Simulation summary

[HISS] O_i point defect near the interface of a-HfO2 on a-In3GaZn2O8, interface 2, 1.4 Å into a-HfO2, bonds to 2 Hf + 1 O (q = 0) and to 2 Hf + 1 Zn (q = -2) (remark: one site in one model; the defect moves or rebonds away from this site; not converged with the cell's size; the same calculation in HSE06 missed its lab check): (0/-2) charge transition level above the VBM of amorphous In3GaZn2O8 = 2.42 eV
[HISS] O_i point defect near the interface of a-Al2O3 on a-In3GaZn2O8, 2.7 Å into the amorphous In3GaZn2O8 from interface 1, bonded to 1 In + 1 O + 1 Zn at charge +1, bonded to 2 Ga + 1 In at charge -2 (remark: one site in one model; a metastable level in HSE06; the glass itself may hold the carrier; the defect moves or rebonds away from this site; not converged with the cell's size; the same calculation in HSE06 missed its lab check): (0/-1) charge transition level above the VBM of amorphous In3GaZn2O8 = 3.07 eV